DFT results

When HgS (mercury sulfide) [P3121] is calculated with LAK, the density of states within about 0.2 eV of the Fermi level is 0.228 states/eV per atom. When 3R-CaSi2 [R-3m] (-2.4% uniaxial strain along [11-20]) is calculated with DFT (r2SCAN), the density of states within about 0.2 eV of the Fermi level is 0.186 states/eV per atom, the mean Fermi velocity is 4.072 10⁵ m/s, the Drude plasma energy (mean over directions) is 2.162 eV, the resistivity times mean free path, ρλ (mean over directions) is 48.86 10⁻¹⁶ Ω m², the energy relative to the unstrained cell is 5.302 meV/atom and the uniaxial stress, positive in tension is -3.264 GPa. We ran rSCAN on MoSi3C4 [P3m1] and found that its density of states within about 0.2 eV of the Fermi level is 0.159 states/eV per atom. When AlCu [R-3m] is calculated with DFT (PBE), the density of states within about 0.2 eV of the Fermi level is 0.312 states/eV per atom and the mean Fermi velocity is 9.646 10⁵ m/s. When α-tin (+1% uniaxial strain along [111]) is calculated with PW91+SOC, the density of states within about 0.2 eV of the Fermi level is 0.071 states/eV per atom. When NbMoCSi [P3m1] is calculated with DFT (PBEsol), the density of states within about 0.2 eV of the Fermi level is 0.696 states/eV per atom, the mean Fermi velocity is 2.748 10⁵ m/s, the shear modulus (Hill average) is 77.15 GPa, the Young's modulus (Hill average) is 209.1 GPa, the elastic constant C11 is 288.5 GPa and the elastic constant C12 is 229.0 GPa. When TiWMoAl5 [P4/mmm] is calculated with DFT (PBEsol), the density of states within about 0.2 eV of the Fermi level is 0.720 states/eV per atom, the shear modulus (Hill average) is 57.27 GPa, the Young's modulus (Hill average) is 151.8 GPa, the elastic constant C11 is 190.7 GPa, the elastic constant C12 is 157.0 GPa and the elastic constant C13 is 101.3 GPa. When LaRhGa3 [I4mm] is calculated with DFT (r2SCAN), the density of states within about 0.2 eV of the Fermi level is 0.562 states/eV per atom, the shear modulus (Hill average) is 32.25 GPa, the Young's modulus (Hill average) is 86.67 GPa, the elastic constant C11 is 133.4 GPa, the elastic constant C12 is 53.12 GPa and the elastic constant C13 is 81.41 GPa. We ran DFT (PBEsol) on CaIrSi3 [I4mm] (on the lattice of LaIrSi3) and found that its density of states within about 0.2 eV of the Fermi level is 0.368 states/eV per atom, its Drude plasma energy (mean over directions) is 4.358 eV, its Drude plasma energy (in the basal plane) is 4.092 eV, its Drude plasma energy (along c) is 4.846 eV, its resistivity times mean free path, ρλ (mean over directions) is 16.14 10⁻¹⁶ Ω m² and its resistivity times mean free path, ρλ (in the basal plane) is 18.51 10⁻¹⁶ Ω m². When HfZr2TiN4 [P4/mmm] is calculated with DFT (PBEsol), the density of states within about 0.2 eV of the Fermi level is 0.378 states/eV per atom, the shear modulus (Hill average) is 170.2 GPa, the Young's modulus (Hill average) is 423.7 GPa, the elastic constant C11 is 616.8 GPa, the elastic constant C12 is 106.7 GPa and the elastic constant C13 is 106.6 GPa. We ran DFT (r2SCAN) on L12 PtCu3 (remark: doubtful) and found that its density of states within about 0.2 eV of the Fermi level is 0.422 states/eV per atom and its mean Fermi velocity is 5.612 10⁵ m/s. When VNb2CN2 [I4/mmm] (on the lattice of ZrNb2CN2) is calculated with WC, the density of states within about 0.2 eV of the Fermi level is 0.599 states/eV per atom.